Simulation summary

When an In atom (bonded to 6 O at 2.07 to 2.39 Å) (the lower in coupling of 2 such) in amorphous InZnO_x (In/Zn = 5/1) (pristine structure from quench run 3) is calculated with HSE06 on r²SCAN geometries (remark: such values missed their lab check, which had only other elements; a learned potential made the glass), the quadrupole coupling C_Q of ¹¹⁵In is -314 MHz.